Computed values

| Formula | Case | Functional | Result |
|---|---|---|---|
| chlorine-passivated Si(100)-2×1 surface with one chlorine atom on each dimer atom | etch step (*Si)2(*SiCl)SiCl + FNO(g) → (*Si)(*SiCl)SiClF + *Si(NO) (FNO breaking the Si-Si back bond), 1.18 nm² cell | r2SCAN+rVV10 | vibrational zero-point correction to ΔE_ads of the unreacted molecule 0.02 eV |
| α-cristobalite SiO2(101) with 4.9 single silanols per nm² | reaction O-H* + SiH2(NMe2)2 → O-SiH2(NMe2)* + HNMe2 (first ligand exchange), 1.63 nm² cell | r2SCAN+rVV10 | ΔZPE_ads (pre-reaction state) 0.00 eV |